Calculated properties

rock-salt magnesium oxide, gallium-lithium pair (GaMg–LiMg), charge -1, spin 1/2, about C2v symmetry, nucleus: Mg with 6 O at 2.05 to 2.11 Å, 4.23 Å from the atom with the most spin, mean of 2 alike | r²SCAN on HSE06 geometries (remark: this charge is never the stable one) | quadrupole coupling eQVzz/h of ²⁵Mg -2.13 MHz | net spin on the atom (in its Voronoi cell) 0.009 electrons